AlIn₂N₄Y (Cmmm, No. 65)
functional: DFT-HSE06
average volume per atom: 11.9 A^3/atom

CaO₂ (Cmcm, No. 63), +3% biaxial strain parallel to (001)
functional: DFT-r2SCAN
average volume per atom: 14.7 A^3/atom